Simulation summary

[r2SCAN hyperfine tensor] VV⁰ in 3C-SiC with side Ge and back Sn at (+2, +2, +1)% strain: anisotropic HFCC b of ¹³C at C1 = 21.3 MHz